At the r2SCAN level, Nb3Rh in Fm-3m shows an electronic DOS at the Fermi energy of 0.59 per eV per atom.